Calculated properties

| formula | space group | system | functional | calculated band gap [eV] | lab value |
|---|---|---|---|---|---|
| Ta2O5 | C2 | - | DFT (r2SCAN) | 2.87 | Ta2O5 (phase not stated): band gap 3.9 eV |
| ordered MgTe$_{0.25}$S$_{0.75}$ | Pm-3m | - | hybrid DFT (HSE06) | 2.68 | - |
| F$_3$In$_2$ | P2$_1$/c | - | DFT (r2SCAN) | 2.16 | - |
| Ag2InBS4 | I-4 | - | r2SCAN+rVV10 | 1.47 | - |
| Fe$_3$O$_3$Se$_2$Sr$_2$ | Pbam | - | hybrid DFT (HSE06) | 3.22 | - |
| B$_2$KO$_6$Ta | Pmn2$_1$ | - | hybrid DFT (HSE06) | 5.29 | - |
| AgCdGaTe$_3$ | I-42d | - | hybrid DFT (HSE06) | 1.21 | - |
| In$_2$Mg$_2$Se$_5$ | P-3m1 | - | hybrid DFT (HSE06) | 1.45 | - |
| S$_4$SiZn$_2$ | I-4 | - | hybrid DFT (HSE06) | 3.87 | - |
| O$_{13}$Se$_4$Ta$_2$ | Pc | - | r2SCAN+rVV10 | 3.19 | - |
| O$_6$RhScSr$_3$ | R-3c | - | hybrid DFT (HSE06) | 4.23 | - |
| BaCeN2 | P63/mmc | - | DD-r2SCANH with spin-orbit coupling | 1.54 | - |
| BrIn$_5$Se$_5$ | Pmn2$_1$ | - | G0W0 with spin-orbit coupling | 1.41 | - |
| Lu3Al5O12 | Ia-3d | - | r2SCAN0 | 7.75 | optical gap 7.5 eV (garnet, Ce3+-activated phosphor host) |
| Ba$_4$Nb$_{25}$O$_{40}$ | P2/m | - | DFT (r2SCAN) | 0.00 | - |
| cubic cadmium indium sulfide | - | start: r²SCAN | GW (G0W0 from r2SCAN) | 2.35 | band gap 2.3 eV (spinel) |